First-principles data

Q: What does PBE give for Li4Au3Cu3Ge2 in Cm?
A: The shortest distance from Ge to its first shell of neighbours is 2.446 Å and the longest distance from Ge to its first shell of neighbours is 2.609 Å.

Task: estimate the PBE result for Ge2SSe3 in C2.
Answer: shortest distance from Ge to its first shell of neighbours 2.262 Å and longest distance from Ge to its first shell of neighbours 2.402 Å

Q: What does PBE give for Pt7NiGe4Si4 in Pm?
A: The shortest distance from Ge to its first shell of neighbours is 2.492 Å and the longest distance from Ge to its first shell of neighbours is 2.979 Å.

Task: estimate the PBEsol result for NaGeNO in Pca21 (+4.5% shear strain between [001] and [010]) (remark: doubtful).
Answer: shortest distance from Ge to its first shell of neighbours 1.750 Å

Q: What does PBEsol give for Pd2Ni2GeSi3 in Pm?
A: The shortest distance from Ge to its first shell of neighbours is 2.330 Å and the longest distance from Ge to its first shell of neighbours is 2.528 Å.

Q: What does PBEsol give for Ge3Si3N8 in Pm?
A: The shortest distance from Ge to its first shell of neighbours is 1.799 Å and the longest distance from Ge to its first shell of neighbours is 1.853 Å.

Q: What does PBE give for CoNiGeSi in P21?
A: The shortest distance from Ge to its first shell of neighbours is 2.401 Å and the longest distance from Ge to its first shell of neighbours is 2.884 Å.

Task: estimate the PBE result for Ge2Sb2Se2Te3 in Cm.
Answer: shortest distance from Ge to its first shell of neighbours 2.559 Å and longest distance from Ge to its first shell of neighbours 3.477 Å

Task: estimate the PBE result for Si2GeO6 in C2 (+1.5% uniaxial strain along [100]) (remark: doubtful).
Answer: shortest distance from Ge to its first shell of neighbours 1.753 Å and longest distance from Ge to its first shell of neighbours 1.754 Å